DD-PBE0 on HSE06 geometries predicts that antisite phosphorus on the gallium sublattice in zinc blende gallium(III) phosphide (No. 216) (charge -1, spin 1/2, about C3v symmetry, nucleus: Ga with 4 P at 2.35 to 2.36 Å, 6.93 Å from the atom with the most spin, mean of 3 alike) (remark: rough, as it's sensitive to the k-mesh; the isotropic part lacks core polarization) has an isotropic ⁶⁹Ga hyperfine coupling a of 24.3 MHz and an axial ⁶⁹Ga hyperfine coupling b (A∥ = a + 2b) of 1.08 MHz.